Simulation summary

| Crystal | System | Theory | Remark | Result |
|---|---|---|---|---|
| HfO2/SiO2 on Si(110) | Si atom (bonded to 3 O at 1.63 to 1.71 Å; 1.5 Å from the defect's centre; 1.1 Å into the amorphous SiO2 from the SiO2/HfO2 interface nearest the channel's upper face) at an O vacancy (charge 0; 0.6 Å into the amorphous SiO2 from the SiO2/HfO2 interface nearest the channel's upper face) in a stack | HSE06 ΔSCF | atoms' shifts narrowly missed their lab check; one small model of the interface; the frozen core made Si's shifts 12% too large in test molecules; includes this model's interface dipole | Si 2p binding energy minus its mean over interior atoms of the silicon without the defect 1.99 eV |
| SiO₂-covered Si(111) | Si atom (bonded to 3 O at 1.61 to 1.63 Å and 1 Si at 2.33 Å; 1.2 Å from the defect's centre; 2.3 Å into the amorphous SiO2 from the interface) at an O vacancy (charge 0; 2.5 Å into the amorphous SiO2 from the interface) in a stack | r2SCAN ΔSCF on HSE06 geometries | atoms' shifts narrowly missed their lab check; one small model of the interface; the frozen core made Si's shifts 12% too large in test molecules | Si 2p core-level shift (CLS) referenced to the same atom in the defect-free cell -0.74 eV |
| Si3N4 on the polar faces of Al0.25Ga0.75N | Si atom (bonded to 3 N at 1.71 to 1.75 Å; 1.8 Å from the defect's centre; 1.6 Å into the amorphous Si3N4 from the interface at the metal face (0001) of Al0.25Ga0.75N) at an N vacancy (charge +1; 1.2 Å into the amorphous Si3N4 from the interface at the metal face (0001) of Al0.25Ga0.75N) in a stack | PBEsol ΔSCF on HSE06 geometries | atoms' shifts narrowly missed their lab check; one small model of the interface; the frozen core made Si's shifts 12% too large in test molecules | Si 2p binding energy shift relative to the average inside the defect-free amorphous Si₃N₄ -0.04 eV; initial-state component of the Si 2p binding-energy shift, referenced to the average peak position inside the pristine a-Si₃N₄ 0.54 eV; core-hole screening part of the silicon 2p XPS peak shift from the mean position inside the defect-free amorphous Si₃N₄ layer -0.58 eV |
| nitrided SiO₂/4H-SiC(11-20) | Si atom (bonded to 4 O at 1.60 to 1.64 Å; 6.0 Å from the defect's centre; 3.5 Å into the amorphous SiO2 from the interface) at interstitial H (charge +1; 0.1 Å into the amorphous SiO2 from the interface) in a stack | PBEsol ΔSCF on HSE06 geometries | atoms' shifts narrowly missed their lab check; one small model of the interface; the frozen core made Si's shifts 12% too large in test molecules; includes this model's interface dipole | Si 2p binding energy shift with respect to the average in the interior of defect-free 4H-SiC 3.06 eV; initial-state term of the Si 2p XPS chemical shift, measured from the mean peak position within the 4H-SiC of the defect-free model 1.53 eV; final-state contribution to the Si 2p core-level shift relative to the mean line inside defect-free 4H-SiC 1.53 eV |
| SiO2 on Si3N4 | Si atom (bonded to 4 N at 1.66 to 1.74 Å; 3.1 Å from the defect's centre; 6.8 Å into the amorphous Si3N4 from the other interface) at an N vacancy (charge -3; 4.6 Å into the amorphous Si3N4 from the interface) in a stack | HSE06 ΔSCF | atoms' shifts narrowly missed their lab check; one small model of the interface; atoms move off their sites; the frozen core made Si's shifts 12% too large in test molecules | Si 2p core-level shift (CLS) referenced to the same atom in the defect-free cell -3.05 eV |
| Si4O5N2 on Si(001) | Si atom (bonded to 2 O at 1.63 Å and 2 Si at 2.32 to 2.36 Å; bonded to the added O; 1.1 Å into the Si from the interface) at a regular Si-Si bond with added O (charge 0; 0.9 Å into the Si from the interface) in a stack | HSE06 ΔSCF | atoms' shifts narrowly missed their lab check; one small model of the interface; the frozen core made Si's shifts 12% too large in test molecules | Si 2p binding energy minus its mean over interior atoms of the silicon without the defect 1.61 eV |
| Si3N4 on Si(001) | Si atom (bonded to 4 Si at 2.36 to 2.60 Å; 2.2 Å from the defect's centre; 7.9 Å into the Si from the other interface) at a Si vacancy (charge -2; 9.3 Å into the Si from the interface) in a stack | PBEsol ΔSCF on HSE06 geometries | atoms' shifts narrowly missed their lab check; one small model of the interface; the frozen core made Si's shifts 12% too large in test molecules | Si 2p core-level shift (CLS) referenced to the same atom in the defect-free cell -0.82 eV; Si 2p ΔBE, initial-state part (with defect minus without, same atom) -0.66 eV; final-state contribution to the Si 2p core-level shift relative to the same atom without the defect -0.16 eV |
| HfO2/SiO2 on Si0.75Ge0.25(001) strained to Si | Si atom (bonded to 1 O at 1.68 Å, 1 N at 1.70 Å, 1 Si at 2.31 Å and 1 Ge at 2.33 Å; bonded to the added N; 0.7 Å into the Si0.75Ge0.25 from the Si0.75Ge0.25/SiO2 interface at the channel's upper face) at a Si dangling bond (backed by one Ge, one O and one Si) with added NH2 (charge 0; 0.3 Å into the amorphous SiO2 from the Si0.75Ge0.25/SiO2 interface at the channel's upper face) in a stack | HSE06 ΔSCF | atoms' shifts narrowly missed their lab check; one small model of the interface; the alloy is an ordered stand-in; the frozen core made Si's shifts 12% too large in test molecules | Si 2p XPS peak shift towards higher binding energy from the mean peak position inside defect-free Si₀.₇₅Ge₀.₂₅ 1.09 eV |